DFT results

We ran DFT-PBEsol on NaBeAs (P63/mmc, No. 194) (relaxed from P63mc) and found that its calculated electronic band gap is 1.26 eV. We ran GW (G₀W₀@PBE) on SiGe (P3m1) and found that its calculated electronic band gap is 0.84 eV. Experiment gives Si0.5Ge0.5 (alloy, amorphous) an optical gap of 1.45 eV (film, hydrogenated a-Si,Ge:H, about 50 at.% Ge, glow discharge, Tauc plot). We ran DFT-PBEsol on TiNb3Li4 (Im-3m, No. 229) (-3% biaxial (111) strain at constant perpendicular cell length) and found that its calculated electronic band gap is 0.00 eV. When SrSc2ZrO6 (P4/mmm) is calculated with DFT-PBE, the calculated electronic band gap is 1.41 eV.